formula; space group; case; experiment; method; remark; formation energy per atom [eV/atom]
FeB-type TiSi; Pnma, No. 62; -; formation enthalpy -39.2 kcal/mol (orthorhombic); vdW-DF-C09; doubtful: it includes the strain energy of another functional's geometry; -0.82
In5GaTe3Se3; Cm, No. 8; nanosheet, 1L; -; DFT-r2SCAN; doubtful: it includes the strain energy of another functional's geometry; -0.54